Computed values

Sn3Ge3SeS3Te2 (Cm) by AM05 (remark: doubtful: it includes the strain energy of another functional's geometry) => formation energy -0.3 eV per atom
tetragonal ordered Ga₀.₂Al₀.₈As (I4̄m2) by r2SCAN => formation energy -0.6 eV per atom
rhombohedral Pt₂AgCu₄ (R3m) by PBEsol => formation energy 0.0 eV per atom
rhombohedral AuSn₂Bi (R3̄m) by r2SCAN => formation energy 0.0 eV per atom
cubic HfPdCuGa (F4̄3m) by r2SCAN => formation energy -0.5 eV per atom
tetragonal Nb₄GaGe (P4/mcc) by HSE06 (remark: doubtful: it includes the strain energy of another functional's geometry) => formation energy -0.4 eV per atom
orthorhombic ordered Ta₀.₅Nb₀.₅MoCo₅Al (Imm2) by AM05 (remark: doubtful: it includes the strain energy of another functional's geometry) => formation energy -0.2 eV per atom
BaIr2Sn2 (Fddd) by PBEsol => formation energy -0.4 eV per atom
trigonal MoVC₂ (P3̄m1) by HSE06 (remark: doubtful: it includes the strain energy of another functional's geometry) => formation energy -0.1 eV per atom
cubic ordered Cr₆Al₀.₅Ga₀.₅Ge (Fm3̄) by PBEsol => formation energy -0.1 eV per atom
Ruddlesden-Popper strontium orthotitanate (I4/mmm) by TPSS (remark: doubtful: it includes the strain energy of another functional's geometry) => formation energy -3.1 eV per atom [experiment: formation enthalpy = -2309.2 kJ/mol, or -3.419 eV/atom (298 K)]
MoSi3C4 (Pmm2) by HSE06 => formation energy 0.1 eV per atom
CoPt2Ni (Pmm2) by PET-OMat-S (machine-learned potential) => formation energy -0.1 eV per atom
tetragonal Sc₃AuGa₂ (P4/mmm) by r2SCAN => formation energy -0.7 eV per atom
monoclinic Cd₂Hg₄S₃Se₃ (Cm) by PET-OMAD-S (machine-learned potential) => formation energy -0.3 eV per atom
hexagonal ZrPdSn (P6₃/mmc) by vdW-DF (remark: doubtful: it includes the strain energy of another functional's geometry) => formation energy -0.5 eV per atom
tetragonal ScTi₂Co₃ (P4/mmm) by PBEsol => formation energy -0.4 eV per atom
monoclinic Na₂HgF₄ (C2/m) by PBEsol => formation energy -2.1 eV per atom
W4Pt5Cu (P4/mmm) by optPBE-vdW (remark: doubtful: it includes the strain energy of another functional's geometry) => formation energy -0.2 eV per atom
BiSbO4 (I41/a) by HSE06 => formation energy -1.2 eV per atom
triclinic ordered HgSn₀.₅Ge₀.₅As₁.₅P₀.₅ (P1) by PBEsol => formation energy 0.0 eV per atom
Mg3Y2Cu2 (Cmmm) by HSE06 (remark: doubtful: it relaxed to a cell whose proportions differ from the given one's by over 8%) => formation energy -0.2 eV per atom
monoclinic ordered Hf₀.₈₇₅Zr₀.₁₂₅Si (Cm) by r2SCAN => formation energy -0.9 eV per atom
MoNbAs3 (C2/m) by MACE-MPA-0 (machine-learned potential) => formation energy -0.4 eV per atom